Computed values

compound	symmetry	functional	calculated band gap [eV]
As1 Cs1 S3	#71	HSE	2.70